Calculated properties

Formula	Space group	Method	Density of states within about 0.2 eV of the Fermi energy [states/eV per atom]
ZrInTe	I4/mmm	r²SCAN	0.431